MoWTa3 (space group C2/m, monoclinic) / DFT-PBEsol / formation energy: -0.1 eV per atom
ZnPd5P (space group P4/mmm, tetragonal), P_Zn (q = 0) defect, 28-atom cell, from the pure elements / r2SCAN+rVV10 / formation energy: 0.3 eV
SnLiBr3 (space group R3c, rhombohedral), (11-20) surface, 14.4 Å film / DFT-r2SCAN (remark: doubtful: it includes the strain energy of another functional's geometry) / surface energy: 0.2 J/m²
A15 PdV3 (space group Pm-3n, cubic), Zn_V defect, 1 in 24 / DFT-PBEsol / substitution energy: 0.0 eV